Computed values

## InPb4Te5 (No. 139)
r2SCAN+rVV10 results
calculated bandgap: 0.00 eV

## NaTl-type LiZn (No. 227)
r²SCAN results
mass per unit volume: 4.24 g/cm3
cohesive energy: 1.73 eV/atom
DOS at E_F: 0.29 per eV per atom

## Li3Mn3Ni2O8 (No. 148)
r2SCAN+rVV10 results
magnetic moment: 0.25 μB per atom

## Sb3AsTe3 (R3m)
r2SCAN+rVV10 results
mass per unit volume: 6.40 g/cm3
formation energy with respect to competing phases: 61 meV per atom
cohesive energy: 2.74 eV/atom
DOS at E_F: 0.027 per eV per atom